NbS3 (space group P21/m), wavelength: 633, thickness: 10 by r2SCAN meta-GGA => chroma C* 9, solar absorptance of a flat surface 62 %, luminous transmittance in daylight (10 nm film) 71 %, energy width of the hyperbolic regime 0.68 eV, ΔR between polarizations at 633 nm 7 points